NaLiNi$_2$F$_6$ [R3] | r2SCAN+U | effective density of valence states at 300 K 2.8e+21 per cm³ | distance to the next valence band of its spin 0.00 eV | distance to the valence top of the other spin 0.01 eV
Al3Pu(BO3)4 [C2] | r2SCAN | effective density of valence states at 300 K 1e+21 per cm³ | distance to the next valence band of its spin 0.14 eV | distance to the valence top of the other spin 2.62 eV
LiRuF$_4$ [P2$_1$/c] | r2SCAN | effective density of valence states at 300 K 2.3e+21 per cm³ | distance to the next valence band of its spin 0.00 eV | distance to the valence top of the other spin 0.26 eV
Rb2NaZrCl6 [Fm-3m] | r2SCAN+rVV10 | effective density of valence states at 300 K 6.1e+20 per cm³
ilmenite-type CoMnO$_3$ | r2SCAN+U | effective density of valence states at 300 K 4.2e+20 per cm³ | distance to the next valence band of its spin 0.28 eV | distance to the valence top of the other spin 0.45 eV
K2NaVF6 [R-3m] | r2SCAN+U | effective density of valence states at 300 K 1.5e+21 per cm³ | distance to the next valence band of its spin 0.00 eV
Mg$_6$VO$_8$ [Fm$\bar{3}$m] | r2SCAN+U | effective density of valence states at 300 K 1.4e+20 per cm³ | distance to the next valence band of its spin 1.88 eV | distance to the valence top of the other spin 1.80 eV
terbium iron garnet (Tb$_3$Fe$_5$O$_{12}$) | r2SCAN+U | effective density of valence states at 300 K 7e+19 per cm³ | distance to the next valence band of its spin 0.00 eV | distance to the valence top of the other spin 0.12 eV
K$_3$AcU$_2$Te$_6$ [C2/m] | r2SCAN+rVV10 | effective density of valence states at 300 K 8.5e+20 per cm³ | distance to the next valence band of its spin 0.00 eV | distance to the valence top of the other spin 1.51 eV
Cr$_2$SnGeO$_8$ [C2/m] | r2SCAN+U | effective density of valence states at 300 K 3.1e+19 per cm³ | distance to the next valence band of its spin 0.37 eV | distance to the valence top of the other spin 0.52 eV
K2FePuO6 [Fm-3m] | r2SCAN+U | effective density of valence states at 300 K 6.4e+20 per cm³ | distance to the next valence band of its spin 0.00 eV | distance to the valence top of the other spin 0.11 eV
C12H22Cl2CoN2O12 [P-1] | r2SCAN+U+rVV10 | effective density of valence states at 300 K 8.7e+20 per cm³ | distance to the next valence band of its spin 0.01 eV | distance to the valence top of the other spin 0.15 eV
MnTiV$_2$O$_6$ [P1] | r2SCAN+U | effective density of valence states at 300 K 3.4e+20 per cm³ | distance to the next valence band of its spin 0.06 eV | distance to the valence top of the other spin 0.68 eV
VO(SO$_4$)·6H$_2$O [P$\bar{1}$] | r2SCAN+U+rVV10 | effective density of valence states at 300 K 7.1e+20 per cm³ | distance to the next valence band of its spin 0.01 eV | distance to the valence top of the other spin 1.28 eV
RbEuCl3 [R3c] | r2SCAN+rVV10 | effective density of valence states at 300 K 1.9e+21 per cm³ | distance to the next valence band of its spin 0.00 eV
K2TiF5 [Pnma] | r2SCAN+U | effective density of valence states at 300 K 1.1e+21 per cm³ | distance to the next valence band of its spin 0.00 eV